compound	system	method	remark	result
amorphous-phase InGaZnO4	Ga atom (bonded to 6 O at 1.90 to 2.15 Å), defect-free, melt-quenched sample 4	LAK on r2SCAN geometries	such values missed their lab check; a learned potential made the glass	C_Q(⁷¹Ga) -6.5 MHz
methylated amorphous SiO2 (a model of SiOCH), with 2.8 Si-CH3 and 1.4 OH per nm²	tricarbonyl(2,3-dimethylbutadiene)ruthenium adsorbed on a full inhibitor layer of (dimethylamino)trimethylsilane (bound by SiMe3(NMe2) + H* → SiC3H9* + C2H7N; 0.7 per nm²), 1.45 nm² cell	transition-state theory on r2SCAN+rVV10	not checked against measurements; one patch of a glass that a learned potential made; the slab may have a lower form; with estimated vibrations	common logarithm of k_des in s⁻¹ for the molecularly adsorbed species leaving intact at 150 °C 12.6